- Ca2MgNiGa6 (space group P-3m1): r2SCAN shear modulus G 31.5 GPa, Young's modulus E 81.1 GPa, Poisson's ratio σ 0.29, calculated density 4.91 g/cc, B 62.7 GPa, elastic anisotropy index Aᵁ 1.2
- CrTi(PO4)2 (space group P1, no. 1): r²SCAN+U shear modulus G 56.2 GPa, Young's modulus E 148 GPa, Poisson's ratio σ 0.32, calculated density 3.27 g/cc, B 134 GPa, elastic anisotropy index Aᵁ 0.29
- MgHfZn4 (space group P6/mmm): r2SCAN shear modulus G 54.1 GPa, Young's modulus E 133 GPa, Poisson's ratio σ 0.23, calculated density 7.77 g/cc, B 80.6 GPa, elastic anisotropy index Aᵁ 0.96
- HoRh3C (space group Pm-3m): r2SCAN shear modulus G 85.0 GPa, Young's modulus E 226 GPa, Poisson's ratio σ 0.33, calculated density 11.4 g/cc, B 218 GPa, elastic anisotropy index Aᵁ 0.01
- Be3Mn4Ge3O12S (space group P-43n, no. 218): r²SCAN+U shear modulus G 40.2 GPa, Young's modulus E 108 GPa, Poisson's ratio σ 0.34, calculated density 3.78 g/cc, B 111 GPa, elastic anisotropy index Aᵁ 0.25
- Sr2Pd3Ge (space group R-3m): r2SCAN shear modulus G 24.7 GPa, Young's modulus E 67.6 GPa, Poisson's ratio σ 0.37, calculated density 7.71 g/cc, B 83.8 GPa, elastic anisotropy index Aᵁ 1.9
- SrCaSe2 (space group P4/mmm): r²SCAN+rVV10 shear modulus G 33.5 GPa, Young's modulus E 82.0 GPa, Poisson's ratio σ 0.23, calculated density 4.20 g/cc, B 49.8 GPa, elastic anisotropy index Aᵁ 0.55
- C10H18CoN2O8 (space group P21/c): r²SCAN+rVV10 shear modulus G 10.0 GPa, Young's modulus E 25.8 GPa, Poisson's ratio σ 0.29, calculated density 1.68 g/cc, B 19.3 GPa, elastic anisotropy index Aᵁ 1.0